First-principles data

| formula | symmetry | functional | result |
|---|---|---|---|
| ZnAlON | No. 29 | r2SCAN meta-GGA | K/G 2.25; speed of longitudinal sound waves 7.20 km/s; transverse speed of sound 3.80 km/s; average speed of sound 4.25 km/s; Debye temperature 553 K; amorphous limit of the lattice thermal conductivity 1.6 W/(m·K) |
| Sr$_{3}$Au$_{4}$Ga$_{2}$ | No. 12 | r2SCAN meta-GGA | spectral reflectance R(λ) at 450 nm 49 %; spectral reflectance R(λ) at 550 nm 52 %; spectral reflectance R(λ) at 633 nm 58 %; spectral reflectance R(λ) at 650 nm 59 % |